Computed values

Within RPBE//rev-vdW-DF2, RuCp adsorbed on Ru(0001) precovered with 3.9 N per nm² (1.02 nm² cell) (remark: the same calculation in rev-vdW-DF2 missed its lab check on clean surfaces; the search may have missed a lower arrangement of the layer) is found to have an E_form (ref. Ru(s), CH4(g), H2(g)) of 6.16 eV and a ΔE_ads relative to the clean surface (positive = weaker adsorption) of 0.00 eV.
CN adsorbed on Rh(111) was studied in rev-vdW-DF2 (remark: this method missed its lab check), where its formation energy referenced to gas-phase CH4, NH3 and H2 equals 2.22 eV.